Simulation summary

Vacancy-mediated beryllium diffusion in NiSi (No. 62) (substitutional on the Si site, paired with a Si vacancy, b < a < c setting) was studied in optB86b-vdW on r2SCAN geometries (remark: not checked against measurements; activation energies built on it missed their lab check), where its migration barrier (along [010]) equals 0.92 eV, its upper bound on the migration barrier (in all three dimensions) equals 1.47 eV and its top of the highest hop in which the guest moves (above the lowest guest-vacancy pair) equals 0.92 eV.
Within DFT-r2SCAN, Sc migration by the vacancy mechanism in ZrB2 (P6/mmm) (on Zr's site, paired with a vacancy of Zr) (remark: not checked against measurements; activation energies built on it missed their lab check) is found to have a migration barrier (within the (001) plane) of 5.89 eV, a upper bound on the migration barrier (in all three dimensions) of 8.37 eV and a top of the highest hop in which the guest moves (above the lowest guest-vacancy pair) of 4.83 eV.
diffusion of the pair of substitutional S and a vacancy on Si sites along the coincidence interface of tetragonal MoSi2(110) with TiN(001) (domain-matched at 6:12 surface unit cells, 1.7° twist, TiN carrying strains of 2.7% and -3.8%) was studied in RPBE (remark: the same calculation in r2SCAN missed its lab check; an idealized interface), where its migration barrier (along [-111]) equals 1.46 eV, its migration barrier (in the plane, perpendicular to [-111]) equals 1.46 eV, its migration barrier in the easiest direction minus the bulk's equals 0.42 eV and its migration barrier in the easiest direction minus the bulk's, plus the segregation energy equals -1.59 eV.
Within DFT-PBEsol, diffusion of the interstitial N along the coincidence interface of Al3Sc(111) with Ti-terminated TiN(111) (domain-matched at 1:4 surface unit cells, 0° twist, TiN carrying strains of -3.4% and -3.4%) (remark: the same calculation in r2SCAN missed its lab check; an idealized interface) is found to have a migration barrier (along [10-1]) of 1.76 eV, a migration barrier (along [-12-1]) of 1.76 eV, a migration barrier in the easiest direction minus the bulk's of 0.66 eV and a migration barrier in the easiest direction minus the bulk's, plus the segregation energy of -0.38 eV.
Within RPBE on r2SCAN geometries, vacancy-mediated yttrium diffusion in Ti2AlN (No. 194) (substitutional on the Al site, paired with V_Al) (remark: not checked against measurements; an upper bound; activation energies built on it missed their lab check) is found to have a migration barrier (within the (001) plane) of 0.73 eV and a top of the highest hop in which the guest moves (above the lowest guest-vacancy pair) of 0.08 eV.
Within PBEsol on r2SCAN geometries, Ir migration by the vacancy mechanism in Re (P63/mmc) (on Re's site, paired with a vacancy of Re) (remark: not checked against measurements) is found to have a migration barrier (in all three dimensions) of 2.49 eV, a top of the highest hop in which the guest moves (above the lowest guest-vacancy pair) of 2.49 eV and a solute-vacancy binding energy (positive if they attract) of 0.05 eV.
Within optB86b-vdW on r2SCAN geometries, interstitial rhodium diffusion in WC (No. 187) (remark: not checked against measurements) is found to have a migration barrier (within the (001) plane) of 1.05 eV, a upper bound on the migration barrier (in all three dimensions) of 3.66 eV and a solution energy at the highest saddle (against bulk Rh) of 11.59 eV.
V_Pd at the Si-terminated (011) surface of MnP-type PdSi (without reconstruction, thermodynamically most stable termination) was studied in DFT-PBEsol (remark: the same calculation in r2SCAN missed its lab check on pure metals' adatoms; its lowest form is Si vacancy plus Si on Pd's site; a lower path may exist; this ideal face wouldn't be stable in equilibrium), where its migration barrier (along [100]) equals 1.14 eV, its activation energy of diffusion, formation plus migration (along [100], stoichiometric crystal at 300 °C) equals 1.56 eV, its saddle-point energy relative to the unreconstructed defect (along [100]) equals 0.96 eV, its migration barrier (across [100]) equals 1.07 eV, its activation energy of diffusion, formation plus migration (across [100], stoichiometric crystal at 300 °C) equals 1.49 eV and its saddle-point energy relative to the unreconstructed defect (across [100]) equals 0.89 eV.
diffusion of the pair of substitutional As and a vacancy on Si sites along the (011) twin boundary in C54 TiSi2 (axes labelled shortest to longest as a, b, c) was studied in DFT-PBEsol (remark: not checked against measurements), where its migration barrier (along [100]) equals 1.35 eV, its migration barrier (along [01-1]) equals 1.27 eV, its migration barrier in the easiest direction minus the bulk's equals 0.49 eV and its migration barrier in the easiest direction minus the bulk's, plus the segregation energy equals -0.12 eV.
Within RPBE on r2SCAN geometries, vacancy-mediated potassium diffusion in TiSi (No. 62) (Si-site substitution plus Si vacancy, b < c < a cell convention) (remark: not checked against measurements; an upper bound; activation energies built on it missed their lab check) is found to have a migration barrier (along [010]) of 2.21 eV, a upper bound on the migration barrier (within the (100) plane) of 4.07 eV, a upper bound on the migration barrier (in all three dimensions) of 4.26 eV and a top of the highest hop in which the guest moves (above the lowest guest-vacancy pair) of 2.19 eV.
Within optB86b-vdW on r2SCAN geometries, interstitial rhenium diffusion in TaC (No. 225) (remark: not checked against measurements) is found to have a migration barrier (in all three dimensions) of 0.95 eV and a solution energy at the highest saddle (against bulk Re) of 11.46 eV.
Within DFT-r2SCAN, vacancy-mediated platinum diffusion in Pd2Si (No. 189) (substitutional on the Pd site, paired with V_Pd) (remark: not checked against measurements; activation energies built on it missed their lab check) is found to have a migration barrier (along [001]) of 1.07 eV, a upper bound on the migration barrier (in all three dimensions) of 1.30 eV and a top of the highest hop in which the guest moves (above the lowest guest-vacancy pair) of 1.05 eV.
Within PBEsol on r2SCAN geometries, vacancy-mediated hafnium diffusion in WSi2 (No. 139) (substitutional on the W site, paired with V_W) (remark: not checked against measurements; an upper bound; activation energies built on it missed their lab check) is found to have a migration barrier (within the (001) plane) of 6.79 eV, a upper bound on the migration barrier (in all three dimensions) of 9.65 eV and a top of the highest hop in which the guest moves (above the lowest guest-vacancy pair) of 4.97 eV.
Y migration by the vacancy mechanism in cubic Sc2O3 (Ia-3) (path: the lowest for long-range travel along one line, on Sc's site, paired with a vacancy of Sc, charge -3) was studied in DFT-PBEsol (remark: not checked against measurements), where its migration barrier equals 2.58 eV.
Within RPBE, substitutional Ti–V_Rh pair diffusion along the Σ3 (112)[1-10] symmetric tilt grain boundary in CsCl-type RhAl (remark: not checked against measurements; a path might leave an antisite behind; not relaxed in its magnetic state) is found to have a migration barrier (along [11-1]) of 3.34 eV, a migration barrier in the easiest direction minus the bulk's of -0.66 eV and a migration barrier in the easiest direction minus the bulk's, plus the segregation energy of -1.47 eV.
diffusion of the pair of substitutional Cl and a vacancy on N sites along the Σ7 (21-30) twin boundary in WC-type TaN was studied in RPBE (remark: not checked against measurements), where its migration barrier (along [0001]) equals 3.50 eV and its migration barrier (along [4-510]) equals 5.82 eV.
Interstitial iron diffusion in rhombohedral LaAlO3 (path: the lowest for long-range travel along one line, charge +3) was studied in DFT-r2SCAN (remark: not checked against measurements), where its migration barrier equals 2.28 eV.
Interstitial iridium diffusion in NbSi2 (No. 180) was studied in RPBE on r2SCAN geometries (remark: not checked against measurements), where its migration barrier (along [100]) equals 1.80 eV, its migration barrier (in all three dimensions) equals 2.20 eV and its solution energy at the highest saddle (against bulk Ir) equals 3.93 eV.
diffusion of the interstitial O along the coincidence interface of Si-terminated NiSi2(111) with N-terminated TiN(111) (domain-matched at 7:12 surface unit cells, 10.9° twist, TiN carrying strains of -2.8% and -2.8%) was studied in DFT-r2SCAN (remark: this method missed its lab check; an idealized interface; some host atoms leave their sites in the lowest form), where its migration barrier (along [-101]) equals 1.76 eV, its migration barrier (along [1-21]) equals 1.76 eV, its migration barrier in the easiest direction minus the bulk's equals 0.80 eV and its migration barrier in the easiest direction minus the bulk's, plus the segregation energy equals -0.96 eV.
Within RPBE on r2SCAN geometries, Sb migration by the vacancy mechanism in Ti (P63/mmc) (on Ti's site, paired with a vacancy of Ti) (remark: not checked against measurements) is found to have a migration barrier (within the (001) plane) of 0.67 eV, a upper bound on the migration barrier (in all three dimensions) of 0.97 eV, a top of the highest hop in which the guest moves (above the lowest guest-vacancy pair) of 0.66 eV and a solute-vacancy binding energy (positive if they attract) of 0.27 eV.
Within RPBE on r2SCAN geometries, Pt migration by the interstitial mechanism in Ta2C (P-3m1) (remark: not checked against measurements; a lower path may be missing) is found to have a migration barrier (within the (001) plane) of 3.50 eV, a upper bound on the migration barrier (in all three dimensions) of 3.65 eV and a solution energy at the highest saddle (against bulk Pt) of 8.52 eV.
Within RPBE on r2SCAN geometries, vacancy-mediated yttrium diffusion in RuAl (No. 221) (substitutional on the Ru site, paired with V_Ru) (remark: not checked against measurements; an upper bound; activation energies built on it missed their lab check) is found to have a migration barrier (in all three dimensions) of 2.00 eV and a top of the highest hop in which the guest moves (above the lowest guest-vacancy pair) of 1.08 eV.
Vacancy-mediated hafnium diffusion in Mo2C (No. 60) (substituting for Mo, with an Mo vacancy partner, cell setting a < c < b) was studied in optB86b-vdW on r2SCAN geometries (remark: not checked against measurements; activation energies built on it missed their lab check), where its migration barrier (within the (010) plane) equals 2.62 eV, its upper bound on the migration barrier (in all three dimensions) equals 2.64 eV and its top of the highest hop in which the guest moves (above the lowest guest-vacancy pair) equals 1.82 eV.
Vacancy-mediated tin diffusion in VN (No. 187) (substitutional on the N site, paired with V_N) was studied in PBEsol on r2SCAN geometries (remark: not checked against measurements; a structure wasn't relaxed in its final electronic state; an upper bound; activation energies built on it missed their lab check), where its migration barrier (within the (001) plane) equals 3.66 eV, its upper bound on the migration barrier (in all three dimensions) equals 4.15 eV and its top of the highest hop in which the guest moves (above the lowest guest-vacancy pair) equals 2.47 eV.